Task: estimate the vdW-DF3-opt1 result for ordered PdSe0.75S1.25 (P3m1, no. 156) (remark: doubtful: it includes the strain energy of another functional's geometry).
Answer: energy of mixing from PdSe2 and PdS2 in the P-3m1 structure 2.683 meV/atom